Simulation summary

* Ga<sub>6</sub>In<sub>2</sub>Se<sub>5</sub>S<sub>3</sub> (P3m1), -0.8% axial strain in the [11-20] direction: PBE+D3(BJ) cell parameter a 3.765 angstrom, cell parameter along the c axis 31.93 angstrom, calculated density 4.849 g/cm3, average nearest-neighbour interatomic distance 2.467 angstrom, min. S–1NN distance 2.391 angstrom, maximum first-shell bond length around sulfur 2.508 angstrom
* V<sub>2</sub>MnO<sub>6</sub> (C2/m), P = 8 GPa: PBE calculated density 4.409 g/cm3, average nearest-neighbour interatomic distance 1.764 angstrom, min. V–1NN distance 1.707 angstrom, maximum first-shell bond length around vanadium 2.109 angstrom, relative volume variation -22.50 %
* K<sub>2</sub>GeBr<sub>6</sub> (Fm-3m): r²SCAN calculated density 3.718 g/cm3, average nearest-neighbour interatomic distance 2.754 angstrom, cell parameter a 10.40 angstrom, minimum distance from K to any other atom 3.680 angstrom
* Ge<sub>3</sub>Si<sub>3</sub>N<sub>8</sub> (P-6), +3% axial strain in the [1-100] direction: PBEsol calculated minimum vertical band gap 2.862 eV
* Al<sub>2</sub>LuLaO<sub>6</sub> (P-3m1), P = 6 GPa: PET-OMat-S+D3(BJ) (machine-learned potential) cell volume per atom 11.9 Å³/atom
* CoPd (P4/mmm): PBEsol ΔH<sub>f</sub> 0.09 eV/atom
* ScLaO<sub>3</sub> (P3m1): LDA m<sub>e</sub>* 0.95 m_e
* GeTi<sub>2</sub>O<sub>6</sub> (C222): rigid-ion Morse (force field) (remark: without LO-TO splitting) ω<sub>max</sub>(Γ) 1006 cm-1
* Co<sub>4</sub>YSi (P-6m2): PBE ΔH<sub>f</sub> -0.36 eV/atom
* HgCs<sub>2</sub>Cl<sub>4</sub> (P2<sub>1</sub>), (010)-plane biaxial strain: -1.6%: PBEsol m<sub>e</sub>* 0.63 m_e
* zinc-blende SnGe: PBE incompressibility 44 GPa
* Ti<sub>2</sub>SeTe<sub>3</sub> (P2<sub>1</sub>/m): rev-vdW-DF2 mean density of states in a window of roughly ±0.4 eV centred on E<sub>F</sub> 0.531 states/eV per atom
* GeTiO<sub>3</sub> (Pm-3m): PBE isotropic shear modulus μ (Hill approximation) 82.77 GPa, modulus of elasticity (Hill average) 215.3 GPa, second-order elastic constant C<sub>11</sub> 307.8 GPa, second-order elastic constant C<sub>12</sub> 116.3 GPa, second-order elastic constant C<sub>44</sub> 75.11 GPa
* Hf<sub>2</sub>N<sub>2</sub>O (Cmc2<sub>1</sub>): HSE06@PBE calculated minimum vertical band gap 4.526 eV
* ZnPbTe<sub>2</sub> (R-3m): LDA ΔH<sub>f</sub> -0.23 eV/atom
* Ge8SSe4Te3 (Pm), +1.5% uniaxial strain along [010]: rVV10 calculated minimum vertical band gap 0.535 eV
* Zr<sub>3</sub>SiO<sub>8</sub> (P4/mmm), at the lattice parameters of Zr<sub>3</sub>TiO<sub>8</sub>: LDA calculated minimum vertical band gap 0.627 eV
* SnCdSe<sub>2</sub> (R-3m): PBE cell volume per atom 25.8 Å³/atom
* cubic NbSrO<sub>3</sub>: PBEsol+SOC (remark: doubtful) mean density of states in a window of roughly ±0.2 eV centred on E<sub>F</sub> 0.248 states/eV per atom
* orthorhombic ordered RbTa0.5Nb0.5O3 (Pmm2), at 10 gigapascals: PBEsol calculated bandgap energy 1.87 eV
* Ba4CoRe2O12 (R-3m): PBE+U ΔH<sub>f</sub> -2.65 eV/atom
* Zr<sub>2</sub>SnSiO<sub>8</sub> (Cmm2): PBEsol m<sub>e</sub>* 1.31 m_e
* PbGe7 (P3m1), at 1 GPa: GFN1-xTB (tight binding) cell volume per atom 25.8 Å³/atom
* CrWSb<sub>2</sub> (P-6m2): rSCAN (remark: not the ground state; doubtful: it relaxed to a cell whose proportions differ from the given one's by over 8%) cell volume per atom 21.0 Å³/atom